Task: estimate the RPBE ΔSCF on r2SCAN+rVV10 geometries result for an I atom (bonded to Ti of the surface) of reacted SiI4 (split into I3Si (on Ti) and I (on Ti)) on bare TiN (100) substrate (coverage 0.86 per nm²) (remark: not checked against measurements; other products may be lower).
Answer: I 3d5/2 BE shift (after adding the work function of the surface without adsorbates, reference: I attached to Si in SiI4 vapor) -4.83 eV

Task: estimate the HSE06 ΔSCF on r2SCAN+rVV10 geometries result for an I atom (bonded to Hf, and to Ti of the surface; one of 3 alike) of intact adsorbed HfI4 on TiO2(101) (anatase, clean surface) (coverage 0.86 per nm²) (remark: not checked against measurements).
Answer: I 3d5/2 XPS chemical shift referenced to the I atom bonded to Hf in the free HfI4 molecule -1.90 eV